Calculated properties

DFT-HSE06 run on CuF6FeMg (space group P4_2nm, no. 102) finished: calculated energy gap = 1.28 eV
r2SCAN+rVV10 run on CdCl6NpTl (space group P-31c, no. 163) finished: E_form = -1.80 eV atom⁻¹